GeS2 (amorphous), reaction S-S + NH3 → S-NH2 + H-S of one molecule with one S-S bond, at one 2.05 Å bond picked for a low transition state and for a low product, with the attacked S bonded to 1 S and 1 Ge, and the leaving S to 1 S and 1 Ge at an angle of 104° to the bond
functional: r2SCAN on r2SCAN+rVV10 geometries
remark: barely checked against measurements; a learned potential made the glass; other bonds change too; probably about 0.2 eV too low, to judge by coupled cluster on molecules; includes the molecule's move from another atom, where it may react more easily
activation energy E_a from the lowest-energy pre-reaction state at the bond: 2.01 eV